KNa2Nb3O9 (P3m1)
functional: AM05
remark: doubtful
orientationally averaged effective hole mass (harmonic average): 1.638 m0

KNaY4Cu2S8 (Amm2)
functional: PBEsol
orientationally averaged effective hole mass (harmonic average): 0.643 m0
Voigt–Reuss–Hill shear modulus: 32.89 GPa
E_Hill: 82.88 GPa
maximum zone-centre phonon frequency ω_max of the modelled cell: 340.1 cm⁻¹
mixing energy relative to KY2CuS4 and NaY2CuS4 in the Cmcm structure: 1.625 meV per atom

scandium indium nitride ScInN2 (C2/m)
functional: PBEsol
remark: doubtful
orientationally averaged effective hole mass (harmonic average): 0.634 m0

Be3ZnSTe3 (R3m)
functional: r2SCAN+rVV10
orientationally averaged effective hole mass (harmonic average): 0.321 m0

BaSrZrTiO6 (F-43m)
functional: PBEsol
remark: doubtful
orientationally averaged effective hole mass (harmonic average): 1.159 m0

Mo2S3Se (P21/m), sheet, 2 layers
functional: optB88-vdW
orientationally averaged effective hole mass (harmonic average): 1.396 m0

Mg4Zn4Te5Se3 (Pm)
functional: GLLB-SC
orientationally averaged effective hole mass (harmonic average): 0.433 m0

Rb2Au2IBr5 (P1)
functional: PBEsol
orientationally averaged effective hole mass (harmonic average): 0.224 m0
Voigt–Reuss–Hill shear modulus: 4.95 GPa
E_Hill: 13.35 GPa
maximum zone-centre phonon frequency ω_max of the modelled cell: 235.5 cm⁻¹
mixing energy relative to RbAuI3 and RbAuBr3 in the C2/m structure: -1.116 meV per atom
Voigt-Reuss-Hill Poisson ratio ν_VRH: 0.349

BiSb3S3Te3 (Cm), atomically thin sheet, 1 layer
functional: PBE+D3(BJ)
remark: doubtful
orientationally averaged effective hole mass (harmonic average): 0.492 m0

Mg4AsCl5 (P-62m)
functional: LDA
remark: doubtful
orientationally averaged effective hole mass (harmonic average): 3.323 m0

Mg6As2PBr3 (R32)
functional: TPSS
orientationally averaged effective hole mass (harmonic average): 0.546 m0
mixing energy relative to Mg2PBr and Mg2AsBr in the P-6m2 structure: -1.060 meV per atom

lead oxalate (P-1), atomically thin sheet, 1 layer
functional: LDA
orientationally averaged effective hole mass (harmonic average): 2.198 m0